r2SCAN+rVV10 gives Cmcm TiSi2(010) on P43212 ZnP2(001) a shortest distance across of 2.56 Å and an interface dipole of -0.47 eV.